Relaxed structures from a DFT study of CH3 adsorbed on Al-terminated Al3Ti(110) precovered with 6.4 I per nm²

They can include metastable forms and reference structures, such as a clean host or a free molecule. Learned potentials proposed many of the starting structures, and made any amorphous part.

A slab (Al66CH3I9Ti18), relaxed in rev-vdW-DF2 with the first 48 atoms held:
97
Lattice="10.842 0 0 -2.7105 12.9145 0 0 0 25" pbc="T T F"
Al 1.355 2.152 6
Al 4.066 2.152 6
Al 6.776 2.152 6
Al 9.487 2.152 6
Al -1.355 6.457 6
Al 1.355 6.457 6
Al 4.066 6.457 6
Al 6.776 6.457 6
Al -1.355 10.762 6
Al 1.355 10.762 6
Al 4.066 10.762 6
Al 6.776 10.762 6
Al 0 0 7.355
Ti 2.711 0 7.355
Al 5.421 0 7.355
Ti 8.132 0 7.355
Ti 0 4.305 7.355
Al 2.71 4.305 7.355
Ti 5.421 4.305 7.355
Al 8.132 4.305 7.355
Al 0 8.61 7.355
Ti 2.711 8.61 7.355
Al 5.421 8.61 7.355
Ti 8.131 8.61 7.355
Al 1.355 2.152 8.71
Al 4.066 2.152 8.71
Al 6.776 2.152 8.71
Al 9.487 2.152 8.71
Al -1.355 6.457 8.71
Al 1.355 6.457 8.71
Al 4.066 6.457 8.71
Al 6.776 6.457 8.71
Al -1.355 10.762 8.71
Al 1.355 10.762 8.71
Al 4.066 10.762 8.71
Al 6.776 10.762 8.71
Ti 0 0 10.066
Al 2.711 0 10.066
Ti 5.421 0 10.066
Al 8.132 0 10.066
Al 0 4.305 10.066
Ti 2.71 4.305 10.066
Al 5.421 4.305 10.066
Ti 8.132 4.305 10.066
Ti 0 8.61 10.066
Al 2.711 8.61 10.066
Ti 5.421 8.61 10.066
Al 8.131 8.61 10.066
Al -1.358 10.744 11.34
Al 4.032 2.109 11.399
Al 6.745 2.134 11.377
Al 9.476 2.158 11.389
Al -1.34 6.492 11.418
Al 1.336 6.475 11.387
Al 4.055 6.477 11.406
Al 6.774 6.456 11.411
Al 1.366 10.746 11.422
Al 4.091 10.768 11.374
Al 6.778 10.753 11.368
Al 1.337 2.14 11.525
Ti -0.026 4.3 12.682
Ti 5.388 4.314 12.74
Ti 8.13 0.03 12.846
Ti 8.128 8.561 12.81
Ti -0.005 12.863 12.754
Al 5.397 0.004 12.908
Al 2.677 4.23 12.902
Al 8.111 4.345 12.937
Al 0.014 8.631 12.872
Ti 2.712 8.571 12.857
Al 5.43 8.558 12.897
Al 8.094 12.867 12.865
Al -1.305 10.775 13.939
Al 6.836 2.201 14.048
Al 3.993 10.68 13.984
Al 6.742 10.728 13.982
Al 4.091 2.174 14.07
Al 9.531 2.222 14.087
Al 4.036 6.31 14.085
Al -1.341 6.425 14.141
Al 1.232 6.364 14.062
Al 6.754 6.402 14.224
Al 1.333 10.776 14.231
Al 0.851 3.597 15.085
I 2.031 0.986 15.406
C -0.1 6.995 15.757
H -0.195 8.075 15.936
I 5.157 12.092 15.939
I 3.58 8.121 15.977
I 8.268 9.71 16.058
H 0.896 6.711 16.166
I 5.585 2.251 16.418
H -0.763 6.443 16.455
I 9.607 2.553 16.802
I 7.085 6.043 16.798
I 1.284 10.932 16.856
I 2.296 4.492 17.072

A slab (Al66CH3I9Ti18), relaxed in rev-vdW-DF2 with the first 48 atoms held:
97
Lattice="10.842 0 0 -2.7105 12.9145 0 0 0 25" pbc="T T F"
Al 1.355 2.152 6
Al 4.066 2.152 6
Al 6.776 2.152 6
Al 9.487 2.152 6
Al -1.355 6.457 6
Al 1.355 6.457 6
Al 4.066 6.457 6
Al 6.776 6.457 6
Al -1.355 10.762 6
Al 1.355 10.762 6
Al 4.066 10.762 6
Al 6.776 10.762 6
Al 0 0 7.355
Ti 2.711 0 7.355
Al 5.421 0 7.355
Ti 8.132 0 7.355
Ti 0 4.305 7.355
Al 2.71 4.305 7.355
Ti 5.421 4.305 7.355
Al 8.132 4.305 7.355
Al 0 8.61 7.355
Ti 2.711 8.61 7.355
Al 5.421 8.61 7.355
Ti 8.131 8.61 7.355
Al 1.355 2.152 8.71
Al 4.066 2.152 8.71
Al 6.776 2.152 8.71
Al 9.487 2.152 8.71
Al -1.355 6.457 8.71
Al 1.355 6.457 8.71
Al 4.066 6.457 8.71
Al 6.776 6.457 8.71
Al -1.355 10.762 8.71
Al 1.355 10.762 8.71
Al 4.066 10.762 8.71
Al 6.776 10.762 8.71
Ti 0 0 10.066
Al 2.711 0 10.066
Ti 5.421 0 10.066
Al 8.132 0 10.066
Al 0 4.305 10.066
Ti 2.71 4.305 10.066
Al 5.421 4.305 10.066
Ti 8.132 4.305 10.066
Ti 0 8.61 10.066
Al 2.711 8.61 10.066
Ti 5.421 8.61 10.066
Al 8.131 8.61 10.066
Al -1.359 10.744 11.34
Al 4.032 2.109 11.398
Al 6.745 2.134 11.377
Al 9.476 2.158 11.389
Al -1.339 6.492 11.418
Al 1.336 6.475 11.386
Al 4.055 6.478 11.406
Al 6.774 6.456 11.41
Al 1.365 10.746 11.423
Al 4.091 10.768 11.375
Al 6.777 10.753 11.368
Al 1.337 2.14 11.525
Ti -0.026 4.301 12.682
Ti 5.388 4.315 12.74
Ti 8.129 0.029 12.847
Ti 8.127 8.56 12.809
Ti -0.006 12.863 12.754
Al 5.397 0.004 12.908
Al 2.676 4.229 12.9
Al 8.11 4.346 12.937
Al 0.013 8.63 12.873
Ti 2.711 8.571 12.858
Al 5.429 8.558 12.897
Al 8.094 12.867 12.866
Al -1.307 10.774 13.939
Al 6.836 2.201 14.047
Al 3.992 10.681 13.985
Al 6.74 10.728 13.982
Al 4.091 2.173 14.069
Al 9.53 2.223 14.087
Al 4.034 6.31 14.086
Al -1.342 6.426 14.143
Al 1.231 6.363 14.062
Al 6.753 6.401 14.225
Al 1.332 10.777 14.231
Al 0.852 3.599 15.085
I 2.029 0.989 15.407
C -0.106 6.995 15.761
H -0.209 8.074 15.941
I 5.155 12.099 15.938
I 3.581 8.128 15.975
I 8.263 9.717 16.061
H 0.898 6.723 16.161
I 5.583 2.257 16.416
H -0.758 6.436 16.463
I 9.604 2.565 16.801
I 7.077 6.049 16.8
I 1.28 10.935 16.856
I 2.296 4.5 17.07

A slab (Al66CH3I9Ti18), relaxed in rev-vdW-DF2 with the first 48 atoms held:
97
Lattice="10.842 0 0 -2.7105 12.9145 0 0 0 25" pbc="T T F"
Al 1.355 2.152 6
Al 4.066 2.152 6
Al 6.776 2.152 6
Al 9.487 2.152 6
Al -1.355 6.457 6
Al 1.355 6.457 6
Al 4.066 6.457 6
Al 6.776 6.457 6
Al -1.355 10.762 6
Al 1.355 10.762 6
Al 4.066 10.762 6
Al 6.776 10.762 6
Al 0 0 7.355
Ti 2.711 0 7.355
Al 5.421 0 7.355
Ti 8.132 0 7.355
Ti 0 4.305 7.355
Al 2.71 4.305 7.355
Ti 5.421 4.305 7.355
Al 8.132 4.305 7.355
Al 0 8.61 7.355
Ti 2.711 8.61 7.355
Al 5.421 8.61 7.355
Ti 8.131 8.61 7.355
Al 1.355 2.152 8.71
Al 4.066 2.152 8.71
Al 6.776 2.152 8.71
Al 9.487 2.152 8.71
Al -1.355 6.457 8.71
Al 1.355 6.457 8.71
Al 4.066 6.457 8.71
Al 6.776 6.457 8.71
Al -1.355 10.762 8.71
Al 1.355 10.762 8.71
Al 4.066 10.762 8.71
Al 6.776 10.762 8.71
Ti 0 0 10.066
Al 2.711 0 10.066
Ti 5.421 0 10.066
Al 8.132 0 10.066
Al 0 4.305 10.066
Ti 2.71 4.305 10.066
Al 5.421 4.305 10.066
Ti 8.132 4.305 10.066
Ti 0 8.61 10.066
Al 2.711 8.61 10.066
Ti 5.421 8.61 10.066
Al 8.131 8.61 10.066
Al -1.353 10.779 11.343
Al 4.081 2.142 11.406
Al 9.478 2.138 11.35
Al 6.799 2.15 11.379
Al 1.357 6.441 11.402
Al 4.086 6.47 11.374
Al 6.804 6.499 11.394
Al 4.048 10.747 11.366
Al 1.358 10.77 11.378
Al 6.766 10.779 11.423
Al 1.342 2.125 11.46
Al -1.347 6.457 11.532
Ti -0.01 4.269 12.717
Ti 5.432 4.306 12.722
Ti 8.129 8.655 12.744
Ti 2.705 0.037 12.779
Ti 8.124 0.001 12.82
Al 0 0.029 12.917
Al 5.406 0.038 12.946
Al 8.12 4.344 12.885
Ti 2.7 8.574 12.854
Al 5.436 8.595 12.89
Al 0.026 8.669 12.86
Al 2.707 4.188 12.976
Al 9.555 2.241 13.932
Al -1.428 10.761 13.947
Al 6.685 2.263 14.011
Al 3.978 6.392 14.037
Al 1.358 10.795 14.011
Al 4.122 10.831 13.972
Al 1.271 6.352 14.095
Al 6.752 6.427 14.068
Al 4.06 2.126 14.215
Al 6.779 10.715 14.219
Al 1.338 2.135 14.367
Al -0.838 4.908 15.168
I 8.842 7.612 15.363
I 8.145 0.901 15.801
I 3 9.402 15.922
I -0.179 11.614 16.156
C 0.941 1.886 16.324
I 5.279 6.331 16.392
H 0.32 0.989 16.476
I 4.616 2.25 16.777
H 0.413 2.743 16.766
I 1.34 6.018 16.789
H 1.879 1.748 16.88
I 6.78 10.558 16.851
I 8.659 4.325 17.3

A slab (Al66CH3I9Ti18), relaxed in rev-vdW-DF2 with the first 48 atoms held:
97
Lattice="10.842 0 0 -2.7105 12.9145 0 0 0 25" pbc="T T F"
Al 1.355 2.152 6
Al 4.066 2.152 6
Al 6.776 2.152 6
Al 9.487 2.152 6
Al -1.355 6.457 6
Al 1.355 6.457 6
Al 4.066 6.457 6
Al 6.776 6.457 6
Al -1.355 10.762 6
Al 1.355 10.762 6
Al 4.066 10.762 6
Al 6.776 10.762 6
Al 0 0 7.355
Ti 2.711 0 7.355
Al 5.421 0 7.355
Ti 8.132 0 7.355
Ti 0 4.305 7.355
Al 2.71 4.305 7.355
Ti 5.421 4.305 7.355
Al 8.132 4.305 7.355
Al 0 8.61 7.355
Ti 2.711 8.61 7.355
Al 5.421 8.61 7.355
Ti 8.131 8.61 7.355
Al 1.355 2.152 8.71
Al 4.066 2.152 8.71
Al 6.776 2.152 8.71
Al 9.487 2.152 8.71
Al -1.355 6.457 8.71
Al 1.355 6.457 8.71
Al 4.066 6.457 8.71
Al 6.776 6.457 8.71
Al -1.355 10.762 8.71
Al 1.355 10.762 8.71
Al 4.066 10.762 8.71
Al 6.776 10.762 8.71
Ti 0 0 10.066
Al 2.711 0 10.066
Ti 5.421 0 10.066
Al 8.132 0 10.066
Al 0 4.305 10.066
Ti 2.71 4.305 10.066
Al 5.421 4.305 10.066
Ti 8.132 4.305 10.066
Ti 0 8.61 10.066
Al 2.711 8.61 10.066
Ti 5.421 8.61 10.066
Al 8.131 8.61 10.066
Al 6.767 10.753 11.348
Al 1.359 2.142 11.411
Al 4.054 2.147 11.408
Al 6.763 2.13 11.37
Al 9.488 2.165 11.438
Al 6.787 6.45 11.419
Al -1.33 6.466 11.355
Al 1.354 6.468 11.369
Al 4.058 6.477 11.37
Al 4.075 10.749 11.369
Al -1.358 10.779 11.418
Al 1.362 10.771 11.43
Ti 8.114 0.033 12.728
Ti 5.44 4.268 12.7
Al 10.791 0.055 12.842
Ti 0.006 4.282 12.792
Ti 2.744 8.623 12.828
Ti 2.702 0.049 12.861
Al 2.73 4.34 12.852
Al 8.133 4.263 12.934
Al 0.041 8.614 12.89
Ti 8.14 8.63 12.864
Al 5.403 0.005 12.975
Al 5.452 8.596 12.951
Al 9.412 6.508 13.949
Al 4.177 6.305 13.987
Al 1.368 6.457 13.997
Al 4.051 10.775 14.038
Al 6.772 10.821 13.986
Al 6.799 2.18 14.089
Al -1.315 10.8 14.07
Al 1.397 2.291 14.157
Al 4.129 2.256 14.232
Al 6.775 6.379 14.193
Al 1.392 10.753 14.241
Al 9.498 2.156 14.309
I 1.472 0.043 15.863
I 3.046 7.646 15.947
I -0.232 5.454 16.038
I 8.785 9.02 15.971
C 9.457 2.139 16.324
I 2.766 3.386 16.432
I 5.471 11.015 16.358
I 5.972 1.468 16.49
H 9.155 1.141 16.675
H 8.725 2.875 16.691
I 6.66 5.83 16.742
H -0.4 2.384 16.75
I 1.499 10.775 16.877

A slab (Al66I9Ti18), relaxed in rev-vdW-DF2 with the first 48 atoms held:
93
Lattice="10.842 0 0 -2.7105 12.9145 0 0 0 25" pbc="T T F"
Al 1.355 2.152 6
Al 4.066 2.152 6
Al 6.776 2.152 6
Al 9.487 2.152 6
Al -1.355 6.457 6
Al 1.355 6.457 6
Al 4.066 6.457 6
Al 6.776 6.457 6
Al -1.355 10.762 6
Al 1.355 10.762 6
Al 4.066 10.762 6
Al 6.776 10.762 6
Al 0 0 7.355
Ti 2.711 0 7.355
Al 5.421 0 7.355
Ti 8.132 0 7.355
Ti 0 4.305 7.355
Al 2.71 4.305 7.355
Ti 5.421 4.305 7.355
Al 8.132 4.305 7.355
Al 0 8.61 7.355
Ti 2.711 8.61 7.355
Al 5.421 8.61 7.355
Ti 8.131 8.61 7.355
Al 1.355 2.152 8.71
Al 4.066 2.152 8.71
Al 6.776 2.152 8.71
Al 9.487 2.152 8.71
Al -1.355 6.457 8.71
Al 1.355 6.457 8.71
Al 4.066 6.457 8.71
Al 6.776 6.457 8.71
Al -1.355 10.762 8.71
Al 1.355 10.762 8.71
Al 4.066 10.762 8.71
Al 6.776 10.762 8.71
Ti 0 0 10.066
Al 2.711 0 10.066
Ti 5.421 0 10.066
Al 8.132 0 10.066
Al 0 4.305 10.066
Ti 2.71 4.305 10.066
Al 5.421 4.305 10.066
Ti 8.132 4.305 10.066
Ti 0 8.61 10.066
Al 2.711 8.61 10.066
Ti 5.421 8.61 10.066
Al 8.131 8.61 10.066
Al 1.333 2.14 11.401
Al 4.058 2.174 11.41
Al 6.798 2.168 11.372
Al 9.483 2.155 11.395
Al -1.336 6.447 11.366
Al 1.351 6.452 11.375
Al 4.053 6.473 11.384
Al 6.784 6.458 11.424
Al -1.368 10.734 11.386
Al 1.364 10.764 11.422
Al 4.083 10.757 11.361
Al 6.766 10.757 11.361
Ti 2.71 0.024 12.717
Ti 5.419 4.301 12.735
Ti 8.122 0.017 12.755
Ti -0.01 4.249 12.832
Ti 2.724 8.617 12.842
Ti 8.153 8.594 12.844
Al 10.831 0.005 12.895
Al 2.705 4.271 12.941
Al 8.114 4.28 12.904
Al 0.025 8.632 12.931
Al 5.446 8.574 12.928
Al 5.401 0.003 12.971
Al 4.122 6.332 14.034
Al 1.366 6.453 13.993
Al 9.435 6.479 13.982
Al 4.007 10.727 13.982
Al 6.814 10.754 13.986
Al -1.285 10.909 14.03
Al 6.733 2.137 14.063
Al 1.375 2.094 14.156
Al 4.058 2.132 14.178
Al 9.485 2.105 14.185
Al 6.77 6.378 14.242
Al 1.349 10.843 14.215
I -0.116 5.228 16.005
I 2.957 7.808 15.967
I 8.681 9.364 15.982
I 5.352 11.514 16.157
I 7.855 2.567 16.445
I 0.606 1.084 16.488
I 3.931 3.212 16.556
I 6.661 6.376 16.849
I 1.395 11.372 16.769
